Q: What does GGA-PBE give for RbNi3S3 (Fmmm)?
A: The density is 4.02 g/cm³, the energy above competing phases is 64 meV/atom, the cohesive energy is 4.01 eV/atom and the states at Fermi level is 1.10 per eV per atom.

Q: What does GGA-PBE give for cubic ZrC?
A: The density is 6.57 g/cm³, the cohesive energy is 7.89 eV/atom and the states at Fermi level is 0.15 per eV per atom.
In experiments on ZrC (Fm-3m), the density is 6.6 g/cm³ (cubic, 293 K) and the cohesive energy is 1530 kJ/mol (B1).

Task: estimate the r2SCAN+rVV10 result for orthorhombic Sb2Se3 (Pnma).
Answer: density 5.74 g/cm³, energy above competing phases -51 meV/atom and cohesive energy 3.03 eV/atom
Experiment gives it a density of 5.81 g/cm³ (300 K) and a cohesive energy of 2.82 eV per atom (heats of formation).

Task: estimate the r2SCAN+rVV10 result for Be3Ga7AlI16 (P1).
Answer: density 4.43 g/cm³ and cohesive energy 2.68 eV/atom

Task: estimate the r2SCAN+rVV10 result for rutile-type ZrO2.
Answer: density 5.33 g/cm³ and cohesive energy 7.62 eV/atom
Measurements on ZrO2 (phase not stated) find a density of 5.9 g/cm³ and a cohesive energy of 7.7 eV per atom (heat of atomization, solid oxide).

Q: What does GGA-PBE give for AcMg3 (Fm-3m)?
A: The density is 4.33 g/cm³, the cohesive energy is 2.10 eV/atom and the states at Fermi level is 0.58 per eV per atom.

Task: estimate the r²SCAN result for CaHf3Pd2 (P4/mmm) (NSP calculation).
Answer: density 10.46 g/cm³, cohesive energy 5.37 eV/atom and states at Fermi level 0.83 per eV per atom

Q: What does r2SCAN+rVV10 give for CdSiP2 (I-42d)?
A: The density is 3.99 g/cm³, the energy above competing phases is -121 meV/atom and the cohesive energy is 3.59 eV/atom.
In the lab, it shows a density of 4 g/cm³ (chalcopyrite).

Q: What does r²SCAN give for PtRhF5 (P2/c)?
A: The density is 7.04 g/cm³, the energy above competing phases is 44 meV/atom and the cohesive energy is 3.72 eV/atom.

Task: estimate the r²SCAN result for LuNi2Ge2 (I4/mmm).
Answer: density 9.43 g/cm³, energy above competing phases -27 meV/atom, cohesive energy 4.93 eV/atom and states at Fermi level 0.59 per eV per atom

Task: estimate the r2SCAN+rVV10 result for BaAcTl2 (Fm-3m).
Answer: density 8.94 g/cm³, cohesive energy 3.18 eV/atom and states at Fermi level 0.91 per eV per atom

Task: estimate the rev-vdW-DF2 result for Ac2SbI2 (P-3m1).
Answer: density 6.49 g/cm³, energy above competing phases -11 meV/atom and states at Fermi level 0.36 per eV per atom

Task: estimate the BEEF-vdW result for Ba2(PO4)I (P21/c).
Answer: density 4.32 g/cm³

Q: What does GGA-PBE give for KBaBN2 (Cmcm)?
A: The density is 3.71 g/cm³, the energy above competing phases is 5 meV/atom and the cohesive energy is 4.70 eV/atom.

Task: estimate the r²SCAN result for Hf3Si7 (Cmcm).
Answer: density 7.53 g/cm³, energy above competing phases 53 meV/atom, cohesive energy 5.64 eV/atom and states at Fermi level 0.23 per eV per atom

Q: What does r²SCAN give for orthorhombic CaZrO3?
A: The density is 4.62 g/cm³, the energy above competing phases is -20 meV/atom and the cohesive energy is 6.85 eV/atom.
As measured, it has a density of 4.621 g/cm³ (perovskite type, X-ray cell volume).

Task: estimate the r²SCAN result for P-phase NaNbO3.
Answer: density 4.59 g/cm³, energy above competing phases -50 meV/atom and cohesive energy 5.95 eV/atom
As measured, it has a density of 4.55 g/cm³ (orthorhombic).

Q: What does r²SCAN give for ordered Ta0.8Nb0.2C (R-3m)?
A: The density is 13.07 g/cm³, the energy above competing phases is 7 meV/atom, the cohesive energy is 8.31 eV/atom and the states at Fermi level is 0.32 per eV per atom.

Q: What does r2SCAN+rVV10 give for NiHf2Te2 (R3m)?
A: The density is 9.03 g/cm³, the cohesive energy is 5.09 eV/atom and the states at Fermi level is 0.313 per eV per atom.

Q: What does r2SCAN+rVV10 give for BaLuInO4 (Pnma)?
A: The density is 8.13 g/cm³, the energy above competing phases is 4 meV/atom and the cohesive energy is 5.92 eV/atom.

Q: What does rev-vdW-DF2 give for RaBaH4 (Pmc21)?
A: The density is 5.31 g/cm³ and the energy above competing phases is 2 meV/atom.

Q: What does GGA-PBE give for rock-salt HgO (Fm-3m)?
A: The density is 12.07 g/cm³, the energy above competing phases is 192 meV/atom, the cohesive energy is 1.77 eV/atom and the states at Fermi level is 0.36 per eV per atom.
Experiment gives HgO (montroydite, orthorhombic, Pnma) a density of 11.1 g/cm³ (277 K). Experiment gives HgO (rhombic, Pnma) a cohesive energy of 2.0619 eV per atom (0 K).

Task: estimate the GGA-PBE result for SrRu2As2 (I4/mmm).
Answer: density 7.27 g/cm³, cohesive energy 4.87 eV/atom and states at Fermi level 0.35 per eV per atom

Q: What does r²SCAN give for LaLuAg2 (Fm-3m)?
A: The density is 8.76 g/cm³, the cohesive energy is 3.75 eV/atom and the states at Fermi level is 0.611 per eV per atom.